* In2GaSe2S (space group Cm), (100) in-plane biaxial strain of +2.4%: HSE06@PBE computed E_g 1.18 eV